Formula  Symmetry  Case  Theory  Result
laitakarite (Bi4Se3)  R-3m  -4.5% uniaxial strain along [1-100], other dimensions held  HSE06+D3(BJ)  strain energy 18.72 meV per atom; uniaxial stress (tension positive) -4.684 GPa
HgGeS  P3m1  +2.4% biaxial strain in the (0001) plane  rVV10  strain energy 3.248 meV per atom; average in-plane normal stress (+ tensile, − compressive) 0.713 GPa
Ba3CaTe4  Cmmm  +1% biaxial strain in the (001) plane  r²SCAN  strain energy 1.554 meV per atom; average in-plane normal stress (+ tensile, − compressive) 0.597 GPa
ordered Ga0.8Al0.2As0.6Sb0.4  R3m, no. 160  (10-10) biaxial strain, ε = +1.2%  r²SCAN  strain energy 2.899 meV per atom; average in-plane normal stress (+ tensile, − compressive) 1.531 GPa
AlSCl  P3m1, no. 156  uniaxial strain ∥ [1-100]: +1.5%, transverse dimensions constant  PET-OMAD-S+D3(BJ) (machine-learned potential)  strain energy 1.365 meV per atom; uniaxial stress (tension positive) 1.323 GPa
ordered InP0.2Sb0.8  R3m, no. 160  +3% equibiaxial strain in (0001), other strain components zero  HISS  strain energy 21.54 meV per atom; average in-plane normal stress (+ tensile, − compressive) 3.297 GPa
CuAgB2S2Se2  C2  -0.8% biaxial strain in the (010) plane  r²SCAN  strain energy 0.760 meV per atom; average in-plane normal stress (+ tensile, − compressive) -0.929 GPa
GaNbO4 (gallium niobate)  F-43m, no. 216  +0.75% axial strain in the [110] direction  PET-OMat-S (machine-learned potential)  strain energy 0.237 meV per atom; uniaxial stress (tension positive) 0.386 GPa